In the lab, AlN (P63mc) shows an ionisation energy of 9.5 eV (air-exposed epitaxial film, unchanged after sputter and anneal, synchrotron ARUPS). Within DFT (PBE), wurtzite AlN (11$\bar{2}$0) (9.4-Å-thick slab) is found to have an IP of 5.8 eV.

Within DFT-LDA, triclinic Zn$_2$Mg$_3$CdO$_6$ (P1) is found to have a hole eff. mass (directional harmonic avg.) of 0.939 mₑ.

A neutral Al-site vacancy (V$_{\mathrm{Al}}$) in rhombohedral Al$_2$SrB$_2$O$_7$ (R32) (supercell of 36 atoms) was studied in DFT (PBEsol), where its total spin magnetic moment of the cell equals 3 μB and its largest local magnetic moment (spin contribution) equals 0.657 μB.

Within WC, trigonal Zn$_2$CaP$_2$ (11$\bar{2}$0) (P$\bar{3}$m1) (8.0-Å-thick slab) is found to have a calculated lowest direct band-gap energy E$_{dir}$ of 1.325 eV.

Within HSE06 hybrid DFT, tetragonal ordered Ga$_{0.8}$Al$_{0.2}$P$_{0.2}$As$_{0.8}$ (100) (I$\bar{4}$m2) (4.0-Å-thick slab) is found to have an IP of 5.8 eV.

Within r2SCAN+D3(BJ), P substituting for Te (site 2 of 2) in Mo2SSe2Te (P3m1) (1 in 6) is found to have an a-axis lattice constant of 3.317 Å, a unit cell dimension c of 25.96 Å, a ⟨d⟩ from the doped site to its 3 NNs of 2.432 Å and a relative change in mean atomic volume of -1.362 %.

Within r2SCAN meta-GGA, a neutral N vacancy in Hf2N2O (I4/mmm) (25-atom cell) is found to have an average outward movement of the atoms coordinating the defect site of 0.061 Å and a max. displacement of host atoms of 0.066 Å.

Within PBE+D3(BJ), neutral interstitial H (H$_{\mathrm{i}}$) in monoclinic Zn$_5$MgO$_6$ (Cm) (24-site supercell, all Δμ = 0 relative to the elemental phases) (remark: doubtful: it includes the strain energy of another functional's geometry) is found to have a defect formation enthalpy ΔH$_f$ of 1.3 eV.